We ran DFT (PBE) on B1 ZrN (+1.5% biaxial strain parallel to (001)) and found that its near-Fermi-level density of states (DOS, window half-width ≈ 0.2 eV) is 0.345 states/eV per atom, its average electron speed at the Fermi level is 9.794 10⁵ m/s, its energy relative to the unstrained structure is 9.037 meV atom⁻¹ and its mean biaxial stress (tension positive) is 7.936 GPa.
When Ti3VO8 in Cm is calculated with DFT (PBEsol), the volume is 11.7 Å³/atom.
When HfZrN2 in P4/mmm is calculated with DFT (PBE), the single-crystal elastic constant C13 is 110.6 GPa, the single-crystal elastic constant C33 is 562.6 GPa, the single-crystal elastic constant C44 is 118.8 GPa, the Hill-averaged Poisson ratio is 0.255, the aggregate compressional wave velocity V_P is 6.686 km/s and the S-wave velocity of the polycrystalline material is 3.837 km/s.
We ran DFT (PBEsol) on Ru3AuAlB7 in Pm (-1% biaxial strain parallel to (001)) and found that its largest B–ligand distance in the first coordination shell is 2.196 angstrom and its strain perpendicular to the (001) plane is 2.378 %.
When Ti4Ir7Co in C2/m (under an applied pressure of 2.5 GPa) is calculated with DFT (PBE), the calculated electronic band gap is 0.00 eV.
We ran DFT (PBE) on BaSr2Ru3O9 in Cmmm (-3% biaxial strain parallel to (100)) and found that its cell parameter a is 5.786 angstrom, its b-axis length is 16.40 angstrom, its c is 3.883 angstrom, its mass density is 6.850 g/cm3, its average nearest-neighbour interatomic distance is 2.112 angstrom and its smallest first-neighbour distance of strontium is 2.650 angstrom.
We ran DFT (PBE) on Cs4Sb3Br3 in Cm and found that its heat of formation is -1.18 eV per atom.
When wurtzite MgSe in P63mc is calculated with PBEsol+D3, the volume is 25.3 Å³/atom.
We ran DFT-LDA on V3Mn3Sn2 in Pm (remark: doubtful: it includes the strain energy of another functional's geometry) and found that its heat of formation is -0.02 eV per atom.
We ran GW (G₀W₀@LDA) on zinc-blende AlAs in F-43m (-4.5% biaxial strain in the (110) plane, other dimensions held) and found that its calculated direct gap E_g,dir is 3.050 eV. In the lab, unstrained AlAs (F-43m) shows a smallest direct gap of 3.13 eV.
We ran DFT (PBEsol) on K4InTaCl12 in R-3m (+3% biaxial strain parallel to (0001)) and found that its volume is 29.2 Å³/atom.
When InCoTeSe in P3m1 is calculated with DFT-LDA, the heat of formation is -0.24 eV per atom.